First-principles data

formula  space group  system  method  remark  result
Co4MoSi6W  I4/mmm, No. 139  -  HSE  -  D(E) averaged from about 0.4 eV below to about 0.4 eV above EF 0.434 states/eV per atom
AlPdTe4  P-1, No. 2  -  DFT-LDA  -  D(E) averaged from about 0.4 eV below to about 0.4 eV above EF 0.465 states/eV per atom
Al3Fe6Si2V  Cmmm, No. 65  +1.6% [001] uniaxial strain, lateral dimensions fixed  AM05  -  D(E) averaged from about 0.4 eV below to about 0.4 eV above EF 0.778 states/eV per atom
AuTa  P4/mmm, No. 123  SL with (m, n) = (3, 3)  HSE  -  D(E) averaged from about 0.4 eV below to about 0.4 eV above EF 0.473 states/eV per atom
N3Y2Zr  C2/m, No. 12  -  GGA-PBEsol  -  D(E) averaged from about 0.4 eV below to about 0.4 eV above EF 0.188 states/eV per atom
AlB2-type WB2  P6/mmm  -  OFR2  -  D(E) averaged from about 0.4 eV below to about 0.4 eV above EF 0.437 states/eV per atom
CdSnBi2  I-42d  -  GGA-PBEsol  -  D(E) averaged from about 0.4 eV below to about 0.4 eV above EF 0.163 states/eV per atom; Voigt–Reuss–Hill shear modulus 12.10 GPa; VRH Young's modulus 32.72 GPa; elastic constant C11 46.60 GPa; elastic constant C12 32.24 GPa; elastic constant C13 31.49 GPa
TiAlRu2  C2/m  -  HISS  -  D(E) averaged from about 0.4 eV below to about 0.4 eV above EF 0.406 states/eV per atom
AsLaNNi2  Cmcm, No. 63  -  r²SCAN  -  D(E) averaged from about 0.4 eV below to about 0.4 eV above EF 0.657 states/eV per atom
Al6Cu3HfSc2  C2/m, No. 12  -  optPBE-vdW  -  D(E) averaged from about 0.4 eV below to about 0.4 eV above EF 0.473 states/eV per atom; mixing energy relative to HfCuAl2 and ScCuAl2 in the P4/mmm structure -3.347 meV/atom
Y8Si5C  I-4  -  rMS-RPBEl  -  D(E) averaged from about 0.4 eV below to about 0.4 eV above EF 0.359 states/eV per atom
Hf2MoIn  Cmmm  -  HSE03  -  D(E) averaged from about 0.4 eV below to about 0.4 eV above EF 0.436 states/eV per atom
Co3NiSi8  Pm-3m, No. 221  +1.5% (110) biaxial strain  r2SCAN+rVV10  -  D(E) averaged from about 0.4 eV below to about 0.4 eV above EF 0.280 states/eV per atom; E(ε) − E(0) 5.606 meV/atom; average in-plane stress (σxx + σyy)/2 (tensile > 0) 4.653 GPa
Co3FeMg2Sc6  I4mm, No. 107  -  GGA-PBEsol  -  D(E) averaged from about 0.4 eV below to about 0.4 eV above EF 0.669 states/eV per atom; spin polarisation of the electronic states near the Fermi level 4.47 %; Voigt–Reuss–Hill shear modulus 40.22 GPa; VRH Young's modulus 103.0 GPa; maximum zone-centre vibrational frequency of the computational cell 304.3 cm⁻¹; maximum atom-resolved spin moment 0.373 μB
YSc3Al4Pb4  Cm  -  DFT-LDA  -  D(E) averaged from about 0.4 eV below to about 0.4 eV above EF 0.464 states/eV per atom
SrCaRu2Ge2  P4mm  -  rev-vdW-DF2  -  D(E) averaged from about 0.4 eV below to about 0.4 eV above EF 0.479 states/eV per atom
CrMo2Pt6Zn3  Cmmm, No. 65  -  r²SCAN  not the ground state  D(E) averaged from about 0.4 eV below to about 0.4 eV above EF 0.484 states/eV per atom; spin polarisation of the electronic states near the Fermi level 31.51 %; maximum atom-resolved spin moment 3.259 μB
Hf2SSe7Ti2  P3m1, No. 156  -1% (0001) biaxial strain  r2SCAN+D3(BJ)  -  D(E) averaged from about 0.4 eV below to about 0.4 eV above EF 0.193 states/eV per atom; E(ε) − E(0) 2.184 meV/atom; average in-plane stress (σxx + σyy)/2 (tensile > 0) -1.470 GPa
Cu6O8Si  F-43m, No. 216  -  PBEsol+SOC  -  D(E) averaged from about 0.4 eV below to about 0.4 eV above EF 0.554 states/eV per atom; maximum atom-resolved spin moment 0.454 μB; largest magnitude of the atomic orbital moment μL 0.068 μB
LuPPd  Amm2, No. 38  -  GGA-PBEsol  -  D(E) averaged from about 0.4 eV below to about 0.4 eV above EF 0.373 states/eV per atom; maximum zone-centre vibrational frequency of the computational cell 366.9 cm⁻¹
Hf2TaNbS4Se4  C2/m  -  DFT-LDA  -  D(E) averaged from about 0.4 eV below to about 0.4 eV above EF 0.428 states/eV per atom
AlCu3  R-3m, No. 166  -  optB88-vdW  -  D(E) averaged from about 0.4 eV below to about 0.4 eV above EF 0.297 states/eV per atom
VPd3  R-3m  -  r²SCAN  -  D(E) averaged from about 0.4 eV below to about 0.4 eV above EF 0.933 states/eV per atom; spin polarisation of the electronic states near the Fermi level 53.67 %; maximum atom-resolved spin moment 1.762 μB
AgI6Sr  P-1, No. 2  -  r²SCAN  -  D(E) averaged from about 0.4 eV below to about 0.4 eV above EF 0.358 states/eV per atom